Simulation summary

| crystal | symmetry | case | method | remark | result |
|---|---|---|---|---|---|
| LiTl4F5 | I4/m, tetragonal | - | r²SCAN | without LO-TO splitting | highest-frequency Γ mode without LO–TO splitting 440 cm^-1 |
| Ga4SiO8 | C2/m, monoclinic | under biaxial strain of +3% in the (001) plane | r²SCAN | without LO-TO splitting | highest-frequency Γ mode without LO–TO splitting 867 cm^-1 |
| ZrNbMoN3 | P-3m1 | - | SevenNet-l3i5 (machine-learned potential) | - | softest optical mode frequency at q = 0 (negative if unstable) -200.4 cm^-1 |
| NaMgBO3 | P-1, triclinic | - | SevenNet-0 (machine-learned potential) | - | Hill shear modulus 25.55 GPa; Hill Young's modulus E_H 67.16 GPa; isotropic Poisson ratio (VRH) 0.314; polycrystalline longitudinal sound velocity 5.970 km s⁻¹; polycrystalline shear wave velocity 3.106 km s⁻¹; θ_D from the mean sound velocity 464.1 K |